DFT results

alpha-Si<sub>3</sub>N<sub>4</sub>, substitutional S impurity at the N site (site 4 of 4), 1 out of 16 / MACE-MPA-0+D3(BJ) (machine-learned potential) / substitution energy: 2.23 eV
monoclinic SrCa<sub>2</sub>Cu<sub>3</sub>O<sub>6</sub> (space group P2/m, monoclinic), substitutional F impurity at the O site (site 1 of 2), 1 out of 12 / r2SCAN / substitution energy: -1.40 eV
HfZrN2 (space group R-3m), Pb substituting for Zr, 1 in 7 / PET-OMAD-S (machine-learned potential) / substitution energy: 6.60 eV
monoclinic Sc<sub>2</sub>InGaO<sub>6</sub> (space group Cm, monoclinic), substitutional Cl impurity at the O site (next to 1 Ga), 1 out of 18 / r²SCAN+D3(BJ) (remark: doubtful: this method may have relaxed the cell to another structure than the given one) / substitution energy: 3.74 eV
trigonal GaAs (space group P3m1, trigonal), substitutional Ge impurity at the Ga site, 1 out of 18 / PBE (remark: doubtful: it includes the strain energy of another functional's geometry) / substitution energy: 1.02 eV
AuCu3-type LaTl<sub>3</sub>, substitutional Cd impurity at the Tl site, 1 out of 24 / PBEsol / substitution energy: 0.24 eV
trigonal W<sub>2</sub>S<sub>3</sub>Te (space group P3m1, trigonal), substitutional Br impurity at the S site (site 3 of 3), 1 out of 12 / PET-MAD-S 1.6+D3(BJ) (machine-learned potential) / substitution energy: 1.20 eV
monoclinic Ti<sub>5</sub>Pd<sub>3</sub>Si<sub>8</sub> (space group Pm, monoclinic), substitutional Ni impurity at the Pd site (site 1 of 3), 1 out of 6 / PET-OMat-S+D3(BJ) (machine-learned potential) / substitution energy: 0.31 eV